Simulation summary

We ran GGA-PBEsol on a neutral Al-on-Ga antisite defect (Al_Ga) (site 4 of 4) in monoclinic InGa₄Al₃N₈ (space group Cm) (32-atom simulation cell, with respect to the elemental phases) and found that its formation energy is -1.76 eV.